Y2Ni2In [Cmmm]
functional: PBE
calculated density: 6.58 g/cc
energy above the convex hull of competing phases: -43 meV per atom
E_coh: 4.58 eV per atom
Fermi-level density of states: 0.59 per eV per atom

Cd2Rh2Ti3Sc5 [F-43m], without spin polarization
functional: r2SCAN
volume per atom: 20 A^3/atom

Os2SrAs2 [I4/mmm]
functional: r2SCAN+rVV10
volume per atom: 20 A^3/atom

Be2AuN [I-42d]
functional: r2SCAN
calculated density: 8.29 g/cc
energy above the convex hull of competing phases: 301 meV per atom
E_coh: 4.46 eV per atom
Fermi-level density of states: 0.07 per eV per atom

Li2B4O7 [C2]
functional: r2SCAN
E_f: -2.5 eV per atom
lab value: Li2B4O7 (I41cd): formation enthalpy = -804 kcal/mol (298 K)

Na7LiO4 [P-43m]
functional: r2SCAN
net magnetic moment μ: 0.0 Bohr magnetons per atom

AlLaO3 [Imma]
functional: PBE
net magnetic moment μ: 0.0 Bohr magnetons per atom

MnK2F6 [Fm-3m]
functional: r2SCAN+U
remark: the magnetic order is undecided
maximum on-site magnetic moment: 2.50 μ_B
μ0M: 0.00 T
magnetic energy difference ΔE = E_other − EFM (lowest-energy other order): 0.0 meV per magnetic atom

ZnK4P2 [R-3m], start: HSE06
functional: G0W0@HSE06
lowest direct HSE06+G0W0 bandgap: 2.39 eV
G0W0 offset of the lowest direct gap above the band gap (HSE06 starting point): 0.07 eV

AlYB4 [Cmmm], compare: mixture
functional: RPBE
volume calculated with the RPBE functional: 10.41 A^3/atom
E_form (GGA-RPBE): -0.474 eV per atom

CoSiTe3 [R-3]
functional: r2SCAN+rVV10
net magnetic moment μ: 0.0 Bohr magnetons per atom

BiTl2SbO4 [C2]
functional: r2SCAN+rVV10
E_f: -1.1 eV per atom